First-principles data

| compound | space group | system | theory | remark | net magnetic moment of the simulation cell (spin only) [μ_B] | maximum atom-resolved spin moment [μ_B] |
|---|---|---|---|---|---|---|
| rock-salt NaCl | Fm-3m | neutral Na vacancy, 32-atom cell | vdW-DF | - | 0.948 | 0.096 |
| rhombohedral double perovskite TaBiBa2O6 | - | K_Ba defect, site fraction 1/6 | RPBE | doubtful | 0.326 | 0.028 |
| trigonal AlGaInP3 | P3m1 | V_P^0 defect (next to 1 Al and 3 Ga), 24 atoms per supercell | HSEsol | doubtful | 0.500 | 0.054 |
| rhombohedral InSc6N7 | R-3m | V_Sc^0 defect (site 1 of 3), 42 atoms per supercell | GGA-PBEsol | doubtful: the moment doesn't fit the electron count, so bands are partly filled on this k-mesh | 1.13 | 0.113 |